Computed values

[SCAN] orthorhombic ZnSiPAs in I2_12_12_1: calculated band gap = 1.44 eV
[CHGNet 0.3.0 (machine-learned potential)] triclinic Al3InN2PAs in P1: volume = 16.9 Å³ per atom
[DFT (r2SCAN)] tetragonal ZrIr2Pt in P4/mmm: resistivity times mean free path, ρλ (in the basal plane) = 10.30 10⁻¹⁶ Ω m², resistivity times mean free path, ρλ (along c) = 12.88 10⁻¹⁶ Ω m²
[hybrid DFT (HSE06)] ZnSn3 in I4/mmm (remark: doubtful: it relaxed to a cell whose proportions differ from the given one's by over 8%): formation energy = 0.20 eV per atom
[DFT-PBEsol] tetragonal ordered CdS0.75Se0.25 in I4/mmm, ε_[100] = -2%, uniaxial (remark: without LO-TO splitting): highest zone-center phonon = 242 cm⁻¹
[DFT-PBEsol] monoclinic Mg3HfTi2N6 in C2/m: calculated smallest direct gap = 1.267 eV
[SevenNet-l3i5 (machine-learned potential)] tetragonal CaGaP in P4/nmm: formation energy = -0.72 eV per atom
[DFT-PBEsol] tetragonal Ti4Ru in I4/m: elastic constant C33 = 264.9 GPa, elastic constant C44 = 65.22 GPa, Poisson's ratio (Hill average) = 0.304, longitudinal speed of sound in a polycrystal = 6.115 km/s, transverse speed of sound in a polycrystal = 3.242 km/s, elastic Debye temperature = 432.3 K
[DFT-PBEsol] rhombohedral CdSnSeTe in R-3m, fixed PbSnSeTe cell (remark: without LO-TO splitting): highest zone-center phonon = 125 cm⁻¹
[DFT-PBEsol] tetragonal Sc2ZrZnC in P4/mmm: density of states within about 0.4 eV of the Fermi level = 0.829 states/eV per atom, highest zone-centre vibration of the computed cell = 561.1 cm⁻¹
[rev-vdW-DF2] triclinic Rb2AsPS4 in P1 (remark: doubtful: it includes the strain energy of another functional's geometry): formation energy = -0.73 eV per atom
[HSE06+D3(BJ)] triclinic tungsten tetrachloride oxide (WOCl4) in P-1: lowest optical phonon at the zone centre (negative if imaginary) = 37.89 cm⁻¹
[DFT-PBEsol] monoclinic CsAlTe2 in C2/c: mean electronic relative permittivity = 5.096, long-wavelength refractive index (mean over directions) = 2.257
[DFT (r2SCAN)] tetragonal B3N2P in I-4m2, (110) in-plane biaxial strain of +1.5%: strain normal to the (110) plane = -0.649 %
[hybrid DFT (HSE06)] rhombohedral Ca2CdSeO6 in R-3: volume = 12.0 Å³ per atom
[DFT (r2SCAN)] tetragonal Sr2LaNi in P4mm: resistivity from phonons at 300 K (in the basal plane) = 81.66 μΩ cm, resistivity from phonons at 300 K (along c) = 85.98 μΩ cm, electron-phonon coupling constant λ = 0.544, electrons' mean free path at 300 K = 3.194 nm